r2SCAN run on Mg4PtPdGe2, (11-20) film, about 9 Å thick, with Cd for the outermost Mg finished: work function = 4.38 eV
PBEsol run on MgHoSn in I4/mmm finished: energy of formation = -0.58 eV per atom
r2SCAN+SOC run on ZrNb3C3(11-20) surface in R3m, 6.3 Å film finished: density of states within about 0.2 eV of the Fermi level = 0.706 states/eV per atom
r2SCAN run on Nb2Cr3Co in R-3m, iron replacing cobalt, 1 in 4 (remark: doubtful: the cells may be in different spin or electronic states, so their differences needn't come from the stated change) finished: density of states within about 0.4 eV of the Fermi level = 0.835 states/eV per atom, net spin moment of the cell = 13.66 μB
PBEsol run on Y4Ir2Pd in R-3m finished: density of states within about 0.2 eV of the Fermi level = 0.497 states/eV per atom
revTPSS run on Ta3V3N10 in Amm2 (remark: doubtful: it includes the strain energy of another functional's geometry) finished: energy of mixing from Ta3N5 and V3N5 in the Cmcm structure = 32.10 meV/atom
PBEsol run on Ru4NiAl5 in P4/mmm finished: elastic constant C33 = 336.6 GPa, elastic constant C44 = 123.9 GPa, Poisson's ratio (Hill average) = 0.277, longitudinal speed of sound in a polycrystal = 6.785 km/s, transverse speed of sound in a polycrystal = 3.767 km/s, elastic Debye temperature = 532.3 K
BEEF-vdW run on UPt in Cmcm, (001) surface, 7.9 Å film finished: net moment = 1.01 μB per atom
rMS-RPBEl run on In2GeSTe2 in I4mm finished: density of states within about 0.4 eV of the Fermi level = 0.392 states/eV per atom
PBEsol run on Ir3RhCo4(11-20) surface in R3m, 5.3 Å film finished: net moment = 0.94 μB per atom
PBEsol run on Ca2VIr3 in P63/mmc, Ti substituting for V, 1 in 6 finished: density of states within about 0.4 eV of the Fermi level = 0.722 states/eV per atom
PBEsol run on PdAu7Ag4 in P-1, neutral Pd-on-Ag antisite (next to 3 Ag, 8 Au and 1 Pd), 24-atom cell finished: density of states within about 0.4 eV of the Fermi level = 0.301 states/eV per atom
r2SCAN run on Sc2PdCu(110) surface in P4/mmm, 6.9 Å film finished: density of states within about 0.2 eV of the Fermi level = 0.863 states/eV per atom
HSE06 run on SrCuPtGe2 in I-4m2 finished: density of states within about 0.4 eV of the Fermi level = 0.373 states/eV per atom
v2-sregTM run on Ba3Sr2Pt(100) surface in Immm, 8.8 Å film finished: calculated band gap = 0.00 eV
r2SCAN+rVV10 run on Ta3MoIr8Co4 in Cm (remark: doubtful: it includes the strain energy of another functional's geometry) finished: energy of formation = -0.42 eV per atom